At the r2SCAN level, Rh₂TiIn in P4/mmm shows an interband ε2 (0.5 eV) of 31, an interband ε2 (0.75 eV) of 25, an interband ε2 (1 eV) of 19, an interband ε2 (1.25 eV) of 19, an interband ε2 (1.5 eV) of 15 and an interband ε2 (2 eV) of 20. According to r2SCAN, Pd₂NiGa in Fm-3m has an interband ε2 (0.5 eV) of 100, an interband ε2 (0.75 eV) of 50, an interband ε2 (1 eV) of 31, an interband ε2 (1.25 eV) of 21, an interband ε2 (1.5 eV) of 15 and an interband ε2 (2 eV) of 13. According to r2SCAN, NbVPt6 in P4/mmm has an interband ε2 (3 eV) of 30 and an interband ε2 (5 eV) of 7.7. According to r2SCAN, Chevrel-phase SmMo₆S₈ has an interband ε2 (0.5 eV) of 7.1, an interband ε2 (0.75 eV) of 3.0, an interband ε2 (1 eV) of 2.3, an interband ε2 (1.25 eV) of 1.6, an interband ε2 (1.5 eV) of 5.3 and an interband ε2 (2 eV) of 14. According to r2SCAN, PdAg₄Au₄ in I4/mmm has an interband ε2 (3 eV) of 6.8 and an interband ε2 (5 eV) of 4.6. According to r2SCAN, NbPd₆In in P4/mmm has an interband ε2 (0.5 eV) of 16, an interband ε2 (0.75 eV) of 37, an interband ε2 (1 eV) of 55, an interband ε2 (1.25 eV) of 47, an interband ε2 (1.5 eV) of 51 and an interband ε2 (2 eV) of 42. At the r2SCAN level, Mg₂Rh in Pnma shows an interband ε2 (0.5 eV) of 49, an interband ε2 (0.75 eV) of 23, an interband ε2 (1 eV) of 29, an interband ε2 (1.25 eV) of 35, an interband ε2 (1.5 eV) of 24 and an interband ε2 (2 eV) of 12. According to r2SCAN+rVV10, LaYTe₂ in R3m has an interband ε2 (3 eV) of 4.0 and an interband ε2 (5 eV) of 9.9. According to r2SCAN, CaLa₂Cu in P4/mmm has an interband ε2 (0.5 eV) of 64, an interband ε2 (0.75 eV) of 43, an interband ε2 (1 eV) of 30, an interband ε2 (1.25 eV) of 25, an interband ε2 (1.5 eV) of 20 and an interband ε2 (2 eV) of 14. At the r2SCAN level, NaCu₄Sb₂ in R-3m shows an interband ε2 (3 eV) of 12 and an interband ε2 (5 eV) of 7.3. According to r2SCAN, HfNi₅Ge in P4/mmm has an interband ε2 (3 eV) of 15 and an interband ε2 (5 eV) of 11. According to r2SCAN, YMg₂Zn₉ in R-3m has an interband ε2 (3 eV) of 17 and an interband ε2 (5 eV) of 3.7.